First-principles data

[ωB97X-D3(BJ)] the gas-phase abstraction HfI4 + SiCl3 → HfI3 + SiCl3I: d(Hf-I) for the reacting bond of reactant 1 = 2.64 Å, Mayer bond order (MBO) of the reactive Hf–I bond in the first reactant = 1.26, Hf partial charge in the first reactant (Hirshfeld scheme) = 0.39 e